We ran r2SCAN with HSE06's shift on amorphous Bi35Ti24Al10Te31 oxide (remark: a learned potential made the glass) and found that its calculated Tauc bandgap Eg is 3.726 eV and its optical constant n at 633 nm is 2.236.

We ran r2SCAN with HSE06's shift on amorphous Si34Te66 (remark: a learned potential made the glass; this method failed a lab check: Tauc gap, between like materials) and found that its calculated Tauc bandgap Eg is 1.229 eV.

We ran r2SCAN with HSE06's shift on amorphous Ge50Pb36Al14 oxide (remark: a learned potential made the glass) and found that its calculated Tauc bandgap Eg is 4.002 eV and its optical constant n at 633 nm is 1.929.

We ran r2SCAN with HSE06's shift on glassy 76HfO2-24SrO (mol%) (remark: a learned potential made the glass) and found that its calculated Tauc bandgap Eg is 5.559 eV and its optical constant n at 633 nm is 1.987.

We ran r2SCAN with HSE06's shift on W0.33Te0.67O2.33 glass (remark: a learned potential made the glass) and found that its calculated Tauc bandgap Eg is 3.482 eV and its optical constant n at 633 nm is 2.138.

We ran r2SCAN with HSE06's shift on Al0.56B0.44OxNy glass (N/(N+O) = 0.39) (remark: a learned potential made the glass) and found that its calculated Tauc bandgap Eg is 5.137 eV and its optical constant n at 633 nm is 1.768.

When Nb0.76Ti0.24O2.38 glass is calculated with r2SCAN with HSE06's shift (remark: a learned potential made the glass), the calculated Tauc bandgap Eg is 4.159 eV and the optical constant n at 633 nm is 2.201.

We ran r2SCAN with HSE06's shift on amorphous Si87B13 oxide (remark: a learned potential made the glass) and found that its calculated Tauc bandgap Eg is 8.220 eV and its optical constant n at 633 nm is 1.461.

We ran r2SCAN with HSE06's shift on As22Ge5S22Se51 glass (remark: a learned potential made the glass; this method failed a lab check: Tauc gap, between like materials) and found that its calculated Tauc bandgap Eg is 1.746 eV.

We ran r2SCAN with HSE06's shift on Hf0.47La0.32Zr0.21O1.84 glass (remark: a learned potential made the glass) and found that its calculated Tauc bandgap Eg is 5.359 eV and its optical constant n at 633 nm is 2.087.

We ran r2SCAN with HSE06's shift on Ga28Sb32Te40 glass (remark: a learned potential made the glass; this method failed a lab check: Tauc gap, between like materials) and found that its calculated Tauc bandgap Eg is 0.624 eV.

We ran r2SCAN with HSE06's shift on Nb0.51Ta0.49O2.5 glass (remark: a learned potential made the glass) and found that its calculated Tauc bandgap Eg is 4.235 eV and its optical constant n at 633 nm is 2.153.

When amorphous Ti56Ge31Al7La6 oxide is calculated with r2SCAN with HSE06's shift (remark: a learned potential made the glass), the calculated Tauc bandgap Eg is 4.261 eV and the optical constant n at 633 nm is 2.091.

We ran r2SCAN with HSE06's shift on amorphous Hf55La37Si8 oxide (remark: a learned potential made the glass) and found that its calculated Tauc bandgap Eg is 5.525 eV and its optical constant n at 633 nm is 2.028.

We ran r2SCAN with HSE06's shift on Hf0.43La0.38Ta0.19O1.905 glass (remark: a learned potential made the glass) and found that its calculated Tauc bandgap Eg is 5.121 eV and its optical constant n at 633 nm is 2.086.

When Si0.61Al0.23Ge0.16O1.885 glass is calculated with r2SCAN with HSE06's shift (remark: a learned potential made the glass), the calculated Tauc bandgap Eg is 5.399 eV and the optical constant n at 633 nm is 1.532.

When Ge18Sb11Si10Te61 glass is calculated with r2SCAN with HSE06's shift (remark: a learned potential made the glass; this method failed a lab check: Tauc gap, between like materials), the calculated Tauc bandgap Eg is 0.781 eV.

We ran r2SCAN with HSE06's shift on amorphous Hf50Zr27Al13Nb10 oxide (remark: a learned potential made the glass) and found that its calculated Tauc bandgap Eg is 4.637 eV and its optical constant n at 633 nm is 2.089.

When Ge12Se73Sn15 glass is calculated with r2SCAN with HSE06's shift (remark: a learned potential made the glass; this method failed a lab check: Tauc gap, between like materials), the calculated Tauc bandgap Eg is 1.225 eV.

When As26Ge34Se31Te9 glass is calculated with r2SCAN with HSE06's shift (remark: a learned potential made the glass; this method failed a lab check: Tauc gap, between like materials), the calculated Tauc bandgap Eg is 0.880 eV.

When Ge25Sb21Se54 glass is calculated with r2SCAN with HSE06's shift (remark: a learned potential made the glass; this method failed a lab check: Tauc gap, between like materials), the calculated Tauc bandgap Eg is 1.066 eV.

When Al0.73Si0.27O1.635 glass is calculated with r2SCAN with HSE06's shift (remark: a learned potential made the glass), the calculated Tauc bandgap Eg is 5.889 eV and the optical constant n at 633 nm is 1.625.

We ran r2SCAN with HSE06's shift on Ge33Se28Te39 glass (remark: a learned potential made the glass; this method failed a lab check: Tauc gap, between like materials) and found that its calculated Tauc bandgap Eg is 0.816 eV.

When Si0.89B0.11OxNy glass (N/(N+O) = 0.72) is calculated with r2SCAN with HSE06's shift (remark: a learned potential made the glass), the calculated Tauc bandgap Eg is 4.546 eV and the optical constant n at 633 nm is 1.916.

We ran r2SCAN with HSE06's shift on Ta0.92Ti0.08O2.46 glass (remark: a learned potential made the glass) and found that its calculated Tauc bandgap Eg is 4.582 eV and its optical constant n at 633 nm is 2.104.

When Al0.67Si0.21Y0.12O1.605 glass is calculated with r2SCAN with HSE06's shift (remark: a learned potential made the glass), the calculated Tauc bandgap Eg is 6.193 eV and the optical constant n at 633 nm is 1.673.

When Si0.62Ca0.26B0.12OxNy glass (N/(N+O) = 0.58) is calculated with r2SCAN with HSE06's shift (remark: a learned potential made the glass), the calculated Tauc bandgap Eg is 4.916 eV and the optical constant n at 633 nm is 1.839.

We ran r2SCAN with HSE06's shift on Si0.64Al0.36OxNy glass (N/(N+O) = 0.08) (remark: a learned potential made the glass) and found that its calculated Tauc bandgap Eg is 6.248 eV and its optical constant n at 633 nm is 1.594.

When Zr0.58Ba0.33Si0.09O1.67 glass is calculated with r2SCAN with HSE06's shift (remark: a learned potential made the glass), the calculated Tauc bandgap Eg is 5.222 eV and the optical constant n at 633 nm is 1.961.

We ran r2SCAN with HSE06's shift on Ge35Se29Te36 glass (remark: a learned potential made the glass; this method failed a lab check: Tauc gap, between like materials) and found that its calculated Tauc bandgap Eg is 0.805 eV.

We ran r2SCAN with HSE06's shift on Hf0.61Al0.39O1.805 glass (remark: a learned potential made the glass) and found that its calculated Tauc bandgap Eg is 5.651 eV and its optical constant n at 633 nm is 1.964.

We ran r2SCAN with HSE06's shift on As31Ge5Se64 glass (remark: a learned potential made the glass; this method failed a lab check: Tauc gap, between like materials) and found that its calculated Tauc bandgap Eg is 1.666 eV.